Relaxed structures from a DFT study of an ordered monolayer of C6H6O (R-OH → RO* + ½ H2, R = phenyl) on bare W(110)

They can include metastable forms, forms that only their symmetry keeps from distorting, and reference structures, such as a clean host or a free molecule. Many lattices were held, and may come from another functional. Learned potentials proposed many of the starting structures, and made any amorphous part.

A slab (12 C, 10 H, 2 O and 24 W atoms), relaxed in rev-vdW-DF2 with the first 12 atoms held:
48
Lattice="0 7.7436 0 -5.4756 0 0 0 0 30" pbc="T T F"
W -4.563 1.291 1
W -1.825 1.291 1
W -2.738 3.872 1
W 0 3.872 1
W -3.65 6.453 1
W -0.913 6.453 1
W -2.738 0 3.235
W 0 0 3.235
W -3.65 2.581 3.235
W -0.913 2.581 3.235
W -4.563 5.162 3.235
W -1.825 5.162 3.235
W -4.562 1.288 5.481
W -1.82 1.287 5.481
W -2.745 3.881 5.502
W -0.008 3.873 5.508
W -3.651 6.441 5.501
W -0.898 6.434 5.48
W -2.666 0 7.586
W -3.647 2.492 7.659
W -1.006 2.604 7.669
W -4.589 5.249 7.743
W -5.435 7.741 7.693
W -1.761 5.112 7.752
O -5.198 1.753 9.158
O -3.161 5.217 9.361
C -5.357 1.979 10.533
H -3.491 3.046 10.635
C -3.064 5.689 10.649
H -4.963 6.71 10.592
H -1.757 0.908 10.663
H -1.159 4.717 10.96
C -1.004 1.493 11.203
C -4.37 2.708 11.192
C -4.087 6.465 11.203
C -1.943 5.334 11.412
C -4.527 2.993 12.55
C -3.984 6.888 12.529
C -1.146 1.782 12.562
C -1.861 5.751 12.74
H -4.78 7.506 12.952
H -2.028 1.415 13.089
H -3.763 3.585 13.061
C -0.179 2.535 13.235
H -0.99 5.463 13.333
C -2.879 6.527 13.304
H -0.306 2.765 14.296
H -2.809 6.852 14.345

A slab (12 C, 10 H, 2 O and 24 W atoms), relaxed in rev-vdW-DF2 with the first 12 atoms held:
48
Lattice="5.4756 0 0 -2.7378 7.7436 0 0 0 30" pbc="T T F"
W 0.913 1.291 1
W 3.65 1.291 1
W 0 3.872 1
W 2.738 3.872 1
W -0.913 6.453 1
W 1.825 6.453 1
W 0 0 3.235
W 2.738 0 3.235
W -0.913 2.581 3.235
W 1.825 2.581 3.235
W -1.825 5.162 3.235
W 0.913 5.162 3.235
W 0.907 1.291 5.514
W 3.65 1.302 5.49
W 0.007 3.861 5.499
W 2.763 3.858 5.481
W -0.91 6.452 5.484
W 1.825 6.453 5.488
W 0.971 5.15 7.606
W 2.635 7.725 7.642
W 1.886 2.551 7.72
W 4.529 2.638 7.748
W -1.744 5.141 7.698
W 0.019 7.681 7.681
O -1.54 6.913 9.137
O 0.491 2.34 9.341
C -1.614 7.044 10.53
H 3.068 0.199 10.605
H 2.434 3.621 10.581
C 0.469 2.739 10.661
H 1.91 6.138 10.672
H 3.971 1.951 10.986
C 1.574 3.388 11.217
C 2.733 6.608 11.217
C -0.54 7.63 11.19
C -0.648 2.444 11.447
C 2.128 0.073 12.571
C 1.562 3.717 12.573
C 2.678 6.799 12.598
C -0.644 2.781 12.8
H 2.432 4.216 13
H 2.961 0.549 13.089
H 1.789 6.474 13.141
C -1.74 7.406 13.278
H 3.961 2.54 13.413
C 0.459 3.416 13.372
H 0.459 3.674 14.434
H -1.8 7.566 14.357

A slab (12 C, 10 H, 2 O and 24 W atoms), relaxed in rev-vdW-DF2 with the first 12 atoms held:
48
Lattice="-4.563 5.1624 0 -3.6504 -5.1624 0 0 0 30" pbc="T T F"
W -2.738 -3.872 1
W -6.388 -1.291 1
W -3.65 -1.291 1
W -0.913 -1.291 1
W -4.563 1.291 1
W -1.825 1.291 1
W -4.563 -2.581 3.235
W -1.825 -2.581 3.235
W -5.476 0 3.235
W -2.738 0 3.235
W 0 0 3.235
W -3.65 2.581 3.235
W -6.384 -1.287 5.49
W -3.647 -1.299 5.512
W -7.293 1.283 5.48
W -4.569 1.286 5.489
W -1.813 1.276 5.493
W -5.473 3.871 5.49
W -3.601 2.536 7.614
W -4.51 -2.579 7.7
W -8.176 -0.016 7.697
W -5.527 0.015 7.717
W -2.739 0.035 7.652
W -6.321 2.548 7.699
O -1.492 -0.92 9.145
O -4.653 -1.13 9.335
H -2.934 2.444 10.249
C -1.578 -0.908 10.543
H -2.299 -2.94 10.617
C -5.246 -1.059 10.59
H -4.466 -4.065 10.692
C -6.247 -1.957 10.968
C -2.041 -2.048 11.2
C -1.199 0.234 11.243
H -4 0.596 11.167
C -4.789 -0.089 11.486
C -3.126 3.267 12.256
H -3.923 2.579 12.543
C -2.167 -2.018 12.589
C -1.338 0.252 12.631
C -5.31 -0.05 12.778
H -2.539 -2.905 13.108
C -6.306 -0.949 13.169
H -1.075 1.158 13.183
C -1.831 -0.868 13.307
H -4.928 0.687 13.489
H -6.722 -0.909 14.178
H -1.948 -0.846 14.393

A slab (12 C, 10 H, 2 O and 24 W atoms), relaxed in rev-vdW-DF2 with the first 12 atoms held:
48
Lattice="-4.563 5.1624 0 -3.6504 -5.1624 0 0 0 30" pbc="T T F"
W -2.738 -3.872 1
W -6.388 -1.291 1
W -3.65 -1.291 1
W -0.913 -1.291 1
W -4.563 1.291 1
W -1.825 1.291 1
W -4.563 -2.581 3.235
W -1.825 -2.581 3.235
W -5.476 0 3.235
W -2.738 0 3.235
W 0 0 3.235
W -3.65 2.581 3.235
W -2.752 -3.851 5.481
W -6.389 -1.274 5.477
W -3.625 -1.303 5.471
W -0.92 -1.298 5.501
W -4.585 1.292 5.485
W -1.818 1.284 5.476
W -5.51 0.006 7.598
W -4.574 -2.579 7.681
W -2.754 0.023 7.684
W -3.671 2.603 7.71
W -4.553 5.149 7.739
W -1.843 -2.594 7.909
C -1.204 0.831 9.725
C -5.799 -2.056 9.796
O -0.125 0.02 9.771
C -3.645 1.129 9.798
C -4.646 -2.899 9.874
C -2.522 0.231 9.861
O -6.298 2.442 9.871
C -3.484 2.564 9.874
H -5.687 -1.019 10.133
H -4.605 0.741 10.147
H -4.25 3.186 10.322
H -3.767 -2.558 10.409
H -2.63 -0.714 10.383
H -6.824 0.194 11.143
C -6.203 2.252 11.218
H -1.005 -0.882 11.672
C -6.469 0.992 11.787
C -5.813 3.302 12.078
C -6.34 0.786 13.16
C -5.705 3.085 13.451
H -6.546 -0.208 13.566
C -5.96 1.83 14.005
H -5.406 3.918 14.093
H -5.863 1.667 15.08

A slab (12 C, 10 H, 2 O and 28 W atoms), relaxed in rev-vdW-DF2 with the first 14 atoms held:
52
Lattice="-9.1259 2.5812 0 -0.9126 -5.1624 0 0 0 30" pbc="T T F"
W -2.738 -3.872 1
W -9.126 -1.291 1
W -6.388 -1.291 1
W -3.65 -1.291 1
W -0.913 -1.291 1
W -7.301 1.291 1
W -4.563 1.291 1
W -7.301 -2.581 3.235
W -4.563 -2.581 3.235
W -1.825 -2.581 3.235
W -8.213 0 3.235
W -5.476 0 3.235
W -2.738 0 3.235
W 0 0 3.235
W -2.743 -3.855 5.457
W -9.117 -1.291 5.495
W -6.387 -1.297 5.517
W -3.659 -1.291 5.489
W -0.906 -1.283 5.485
W -7.297 1.274 5.487
W -4.568 1.278 5.492
W -7.303 -2.639 7.711
W -4.568 -2.574 7.678
W -1.808 -2.563 7.651
W -8.25 -0.012 7.718
W -5.463 0.007 7.714
W -0.019 -0.048 7.668
W -2.689 0.057 7.675
O -7.614 -1.266 9.331
O -4.829 -1.365 9.437
C -2.399 -1.166 9.517
H -2.112 -2.291 9.649
H -0.297 -0.564 9.713
C -1.356 -0.184 9.852
C -3.723 -0.799 10.022
C -7.682 -1.314 10.694
H -6.804 -3.269 10.756
H -8.535 0.658 10.885
C -2.445 -4.456 10.952
C -3.867 0.068 11.101
H -1.592 -3.862 11.29
C -7.213 -2.453 11.357
C -8.203 -0.235 11.418
H -4.867 0.198 11.522
C -3.67 -4.377 11.595
H -3.798 -3.709 12.451
C -7.272 -2.511 12.747
C -8.268 -0.31 12.81
H -6.908 -3.403 13.264
H -8.679 0.533 13.37
C -7.803 -1.444 13.482
H -7.851 -1.496 14.571

A slab (12 C, 10 H, 2 O and 28 W atoms), relaxed in rev-vdW-DF2 with the first 14 atoms held:
52
Lattice="4.563 10.3248 0 -3.6504 2.5812 0 0 0 30" pbc="T T F"
W -1.825 1.291 1
W -2.738 3.872 1
W 0 3.872 1
W -0.913 6.453 1
W 1.825 6.453 1
W 0.913 9.034 1
W 3.65 9.034 1
W 0 0 3.235
W -0.913 2.581 3.235
W -1.825 5.162 3.235
W 0.913 5.162 3.235
W 0 7.744 3.235
W 2.738 7.744 3.235
W 1.825 10.325 3.235
W -1.815 1.292 5.461
W -2.733 3.865 5.516
W 0.005 3.86 5.469
W -0.923 6.435 5.489
W 1.822 6.444 5.495
W 0.916 9.043 5.482
W 3.658 9.037 5.484
W -1.824 5.181 7.618
W 0.013 7.781 7.617
W 0.906 12.871 7.609
W 2.759 7.775 7.742
W 1.827 10.316 7.664
W 0.942 5.153 7.798
W -0.908 2.578 7.854
C 1.345 7.766 9.532
H 0.197 8.014 9.564
C 2.171 8.958 9.741
H 1.574 9.945 9.683
O -1.163 2.664 9.768
O 1.079 5.421 9.825
H -1.466 5.305 10.035
C 1.65 6.548 10.279
C 3.134 8.926 10.815
C -1.61 3.298 10.873
C -1.767 4.693 10.903
H 3.751 9.81 11.008
C 2.528 6.602 11.351
C 3.253 7.802 11.609
H -0.912 8.278 11.926
H -1.785 1.454 11.972
C -1.92 2.537 12.011
H 1.284 3.82 12.059
C -2.22 5.319 12.061
H 0.326 10.386 12.428
C -2.362 3.175 13.169
C -2.507 4.565 13.203
H 0.786 2.479 14.108
H -2.592 2.578 14.056

A slab (12 C, 10 H, 2 O and 28 W atoms), relaxed in rev-vdW-DF2 with the first 14 atoms held:
52
Lattice="-9.1259 2.5812 0 -0.9126 -5.1624 0 0 0 30" pbc="T T F"
W -2.738 -3.872 1
W -9.126 -1.291 1
W -6.388 -1.291 1
W -3.65 -1.291 1
W -0.913 -1.291 1
W -7.301 1.291 1
W -4.563 1.291 1
W -7.301 -2.581 3.235
W -4.563 -2.581 3.235
W -1.825 -2.581 3.235
W -8.213 0 3.235
W -5.476 0 3.235
W -2.738 0 3.235
W 0 0 3.235
W -2.717 -3.871 5.46
W -9.116 -1.294 5.5
W -6.398 -1.292 5.504
W -3.679 -1.288 5.474
W -0.899 -1.266 5.469
W -7.29 1.274 5.526
W -4.566 1.282 5.495
W -4.543 -2.608 7.619
W -1.758 -2.594 7.614
W -2.73 -0.014 7.61
W -7.248 -2.57 7.692
W -8.232 0.036 7.683
W -0.011 -0.007 7.801
W -5.445 0.035 7.923
O -7.12 -0.985 9.215
C -3.581 -3.838 9.426
C -2.083 -3.814 9.53
H -4.131 -2.881 9.722
H -1.662 -2.777 9.744
O -4.671 -0.01 9.808
C -3.317 0.103 9.942
C -1.388 -4.854 10.271
H -6.346 -3.074 10.646
H -9.49 -2.054 10.595
C -7.108 -1.049 10.608
H -7.835 0.955 10.787
C -2.617 -0.726 10.862
C -1.244 -0.627 11.02
C -6.653 -2.207 11.238
C -7.521 0.064 11.334
H -3.2 -1.463 11.423
H -0.742 -1.291 11.725
C -6.613 -2.237 12.634
C -7.5 0.01 12.728
H -6.255 -3.139 13.134
H -7.83 0.878 13.304
C -7.039 -1.136 13.382
H -7.012 -1.169 14.473

A slab (12 C, 10 H, 2 O and 28 W atoms), relaxed in rev-vdW-DF2 with the first 14 atoms held:
52
Lattice="0 7.7436 0 -6.3882 2.5812 0 0 0 30" pbc="T T F"
W -1.825 1.291 1
W -5.476 3.872 1
W -2.738 3.872 1
W 0 3.872 1
W -3.65 6.453 1
W -0.913 6.453 1
W -4.563 9.034 1
W 0 0 3.235
W -3.65 2.581 3.235
W -0.913 2.581 3.235
W -4.563 5.162 3.235
W -1.825 5.162 3.235
W -5.476 7.744 3.235
W -2.738 7.744 3.235
W -1.848 1.294 5.477
W -5.488 3.873 5.48
W -2.723 3.874 5.484
W -0.887 6.443 5.485
W -6.386 6.452 5.511
W -3.658 6.468 5.493
W -4.577 9.029 5.464
W -0.011 0.025 7.612
W -2.741 7.749 7.606
W -3.665 2.602 7.683
W -4.591 5.18 7.732
W -1.836 5.171 7.713
W -0.921 2.542 7.788
W -5.469 7.795 7.879
O -1.044 2.553 9.839
C -2.155 3.318 9.773
C -4.601 3.587 9.754
C -3.156 5.597 9.832
O -5.355 7.928 9.836
C -3.456 2.707 9.886
C -1.981 4.758 9.875
C -4.489 5.036 9.903
H -5.571 3.189 10.069
H -3.04 6.635 10.167
H -3.538 1.751 10.403
H -5.3 5.572 10.398
H -1.123 5.08 10.453
H -0.735 7.172 10.583
C -5.524 8.381 11.097
C -0.106 6.782 11.392
H -4.003 7.089 11.945
C -4.738 7.869 12.148
C -0.261 7.257 12.693
H -1.01 8.028 12.891
C -4.904 8.355 13.444
C -5.851 9.343 13.727
H -4.282 7.95 14.246
H -5.97 9.718 14.744

A slab (12 C, 10 H, 2 O and 28 W atoms), relaxed in rev-vdW-DF2 with the first 14 atoms held:
52
Lattice="0 7.7436 0 -6.3882 2.5812 0 0 0 30" pbc="T T F"
W -1.825 1.291 1
W -5.476 3.872 1
W -2.738 3.872 1
W 0 3.872 1
W -3.65 6.453 1
W -0.913 6.453 1
W -4.563 9.034 1
W 0 0 3.235
W -3.65 2.581 3.235
W -0.913 2.581 3.235
W -4.563 5.162 3.235
W -1.825 5.162 3.235
W -5.476 7.744 3.235
W -2.738 7.744 3.235
W -1.826 1.281 5.489
W -5.473 3.862 5.481
W -2.74 3.886 5.457
W -0.888 6.438 5.488
W -6.382 6.451 5.501
W -3.658 6.477 5.48
W -4.603 9.036 5.491
W -0.939 2.57 7.638
W -2.74 7.728 7.601
W -3.623 2.586 7.666
W -4.596 5.21 7.704
W -1.858 5.157 7.7
W -0.008 0.072 7.792
W -5.506 7.764 7.931
C -2.304 3.113 9.682
C -4.759 3.485 9.719
O -6.035 2.992 9.764
C -2.067 4.55 9.845
C -3.212 5.424 9.824
C -3.645 2.577 9.867
C -4.584 4.928 9.872
O -5.415 7.843 9.879
H -1.492 2.449 10.044
H -3.053 6.446 10.178
H -3.8 1.604 10.322
H -1.223 4.837 10.462
H -5.334 5.466 10.456
H -0.896 6.786 11.004
C -5.545 8.097 11.211
C -0.203 6.324 11.704
H -3.812 6.922 11.789
C -4.629 7.554 12.133
C -0.321 6.57 13.069
H -1.136 7.208 13.422
C -4.759 7.812 13.497
C -5.797 8.61 13.978
H -4.035 7.376 14.189
H -5.894 8.81 15.046

A slab (6 C, 5 H, 1 O and 16 W atoms), relaxed in rev-vdW-DF2 with the first 8 atoms held:
28
Lattice="3.6504 5.1624 0 -3.6504 2.5812 0 0 0 30" pbc="T T F"
W -1.825 1.291 1
W 0.913 1.291 1
W 0 3.872 1
W 2.738 3.872 1
W 0 0 3.235
W -0.913 2.581 3.235
W 1.825 2.581 3.235
W 0.913 5.162 3.235
W -2.728 3.879 5.491
W 0.007 3.878 5.48
W 1.813 6.444 5.489
W -0.906 6.451 5.474
W -0.933 2.55 7.606
W 3.627 5.143 7.74
W 0.91 5.173 7.658
W -1.787 5.129 7.787
C -0.495 1.342 9.538
H -1.062 2.386 9.535
H 1.156 5.624 9.705
O -1.996 4.898 9.781
C 2.265 5.404 9.877
C 0.759 1.454 10.275
C 2.531 4.654 11.067
C -2.66 3.265 11.404
H 1.808 3.911 11.396
C 0.024 7.47 11.806
H -1.715 3.375 11.943
H 0.208 6.884 12.71

A slab (6 C, 5 H, 1 O and 16 W atoms), relaxed in rev-vdW-DF2 with the first 8 atoms held:
28
Lattice="3.6504 5.1624 0 -3.6504 2.5812 0 0 0 30" pbc="T T F"
W -1.825 1.291 1
W 0.913 1.291 1
W 0 3.872 1
W 2.738 3.872 1
W 0 0 3.235
W -0.913 2.581 3.235
W 1.825 2.581 3.235
W 0.913 5.162 3.235
W 0.922 1.311 5.484
W 0 3.882 5.509
W 2.727 3.861 5.469
W 1.818 6.451 5.485
W -0.01 7.729 7.578
W -0.981 2.585 7.69
W -1.853 5.118 7.758
W 0.877 5.234 7.754
H -0.004 0.123 9.54
C -0.889 0.89 9.465
O 0.88 2.58 9.615
C -0.395 2.212 9.943
C 1.552 5.532 10.127
H 1.419 4.442 10.15
C -1.113 2.911 10.924
C 0.908 6.287 11.121
H -0.713 3.867 11.266
C -2.278 2.384 11.5
H 0.035 5.864 11.627
H -2.809 2.96 12.262

A slab (6 C, 5 H, 1 O and 16 W atoms), relaxed in rev-vdW-DF2 with the first 8 atoms held:
28
Lattice="-5.4756 0 0 -0.9126 -5.1624 0 0 0 30" pbc="T T F"
W -5.476 -3.872 1
W -2.738 -3.872 1
W -3.65 -1.291 1
W -0.913 -1.291 1
W -4.563 -2.581 3.235
W -1.825 -2.581 3.235
W -2.738 0 3.235
W 0 0 3.235
W -5.471 -3.864 5.497
W -2.75 -3.875 5.475
W -3.661 -1.288 5.497
W -0.923 -1.289 5.507
W -3.674 -5.11 7.707
W -0.933 -5.135 7.684
W -4.538 -2.604 7.694
W -1.873 -2.566 7.672
O -0.445 -2.192 9.309
H -2.495 -0.606 9.571
C -1.478 -0.039 9.74
C -0.384 -0.959 9.941
H -3.351 -3.459 10.616
C -2.471 -4.104 10.679
C -4.887 -0.736 10.944
H -4.088 -1.472 11.062
C -1.505 -3.897 11.636
C -5.89 -4.792 11.769
H -1.586 -3.042 12.313
H -5.133 -4.626 12.538

A slab (6 C, 5 H, 1 O and 16 W atoms), relaxed in rev-vdW-DF2 with the first 8 atoms held:
28
Lattice="3.6504 5.1624 0 -3.6504 2.5812 0 0 0 30" pbc="T T F"
W -1.825 1.291 1
W 0.913 1.291 1
W 0 3.872 1
W 2.738 3.872 1
W 0 0 3.235
W -0.913 2.581 3.235
W 1.825 2.581 3.235
W 0.913 5.162 3.235
W -1.812 1.301 5.489
W 0.905 1.292 5.473
W -0.006 3.867 5.481
W 2.728 3.864 5.491
W 0.935 5.196 7.608
W -3.629 2.6 7.738
W -0.909 2.574 7.657
W 1.787 2.614 7.788
H 1.064 5.362 9.537
C 0.5 6.407 9.541
H -1.151 2.128 9.709
O 1.998 2.853 9.78
C -2.26 2.342 9.884
C -0.757 6.298 10.273
C -2.529 3.096 11.069
H -1.806 3.839 11.399
C 2.658 4.49 11.399
C -0.027 0.285 11.803
H 1.71 4.384 11.933
H -0.215 0.874 12.704
